DFT results

Crystal; Symmetry; Functional; Result
Ag3PSe4; Pmn21; r2SCAN+rVV10; volume per atom 23.8 Å³ per atom
SrSnO3; R-3, No. 148; r²SCAN; compression modulus 124 GPa